magnesium telluride (MgTe), (10-10)-oriented film, approximately 7 Å thick by PBE+D3(BJ) -> ionization potential 5.79 eV
ordered GaP0.4As0.6(100) slab [Imm2], 7.9 Å slab by r2SCAN+D3(BJ) -> ionization potential 5.39 eV
SnSi2Ge3(100) slab [Pmn2_1], 4.0 Å slab, dangling bonds saturated with H by DFT (r2SCAN) -> ionization potential 5.13 eV
ZnI2O6 [P3], 2D sheet, 2-layer slab by PBE+D3 (remark: doubtful) -> ionization potential 5.13 eV
vacancy-ordered double perovskite rubidium hexachloropalladate(111) slab, 22.8 Å slab by DFT (r2SCAN) -> ionization potential 7.00 eV
boron nitride (BN) [P-6m2], 2D sheet, 1-layer by hybrid DFT (HSE06) -> ionization potential 6.62 eV
2H-Si0.5Ge0.5(11-20) slab, 9.9 Å slab, dangling bonds saturated with H by HSE06@PBE -> ionization potential 4.97 eV
LiSi2N3(110) slab [Cmc2_1], 4.6 Å slab by DFT (PBEsol) -> ionization potential 5.24 eV
CuPt-ordered GaP0.5As0.5(11-20) slab, 7.8 Å slab by PBEsol+D3 -> ionization potential 5.15 eV
B2NAs(010) slab [C2/m], 6.5 Å slab by DFT (PBE) -> ionization potential 5.03 eV
gallium(III) sulfide (Ga2S3) [R-3], (11-20)-oriented surface, 6.2 Å slab by r2SCAN+rVV10 (remark: doubtful: the cells may differ in a second way, such as a distortion that only some of them made, so their differences needn't come from the stated change) -> ionization potential 6.76 eV
AlS, sheet by DFT (r2SCAN) -> ionization potential 6.31 eV